First-principles data

formula	space group	system	functional	result
MgZnO2	Pmn21	+1.6% biaxial strain in the (001) plane	PET-OMat-S (machine-learned potential)	strain energy per atom 3.903 meV atom⁻¹; mean biaxial stress (tension positive) 3.028 GPa
W3Mo	P2/m, monoclinic	uniaxial strain ε = -1.5% along [100]	EAM (force field)	strain energy per atom 4.461 meV atom⁻¹; uniaxial stress (tension positive) -6.127 GPa
SiO2	Ima2, orthorhombic	+0.75% isotropic strain within the (100) plane	MACE-MPA-0 (machine-learned potential)	strain energy per atom 0.184 meV atom⁻¹; mean biaxial stress (tension positive) 0.212 GPa
RuPtCu2Al8	C2, monoclinic	+1% isotropic strain within the (001) plane	SevenNet-l3i5 (machine-learned potential)	strain energy per atom 0.977 meV atom⁻¹; mean biaxial stress (tension positive) 0.989 GPa